First-principles data

| Compound | Symmetry | Theory | Result |
|---|---|---|---|
| tetragonal BiGaPd₅ | P4/mmm, No. 123 | r2SCAN | average Bader charge of Pd -0.24 e; average Bader charge of Ga 0.70 e; average Bader charge of Bi 0.50 e |
| monoclinic Ag₇Cu₂ | C2/m, No. 12 | r2SCAN | copper 3d occupation number per atom 9.8; Cu 3d-band center vs. EF (occupied states) -2.58 eV; silver 4d occupation number per atom 9.9; Ag 4d-band center vs. EF (occupied states) -4.84 eV |
| tetragonal CsPPdS₄ | I4/mcm, No. 140 | r2SCAN+rVV10 | distance to the convex hull 5 meV atom⁻¹; cohesive energy per atom 3.75 eV atom⁻¹; mass density 2.99 g cm⁻³ |
| tetragonal GeIn₂Se | I-42d, No. 122 | r2SCAN+rVV10 | magnitude of the Ge quadrupole coupling constant 2.82 MHz; highest Ge NQR frequency 0.469 MHz; Vzz(Se) 1.15 ×10²¹ V/m²; asymmetry parameter of the electric field gradient at Se 0.00 |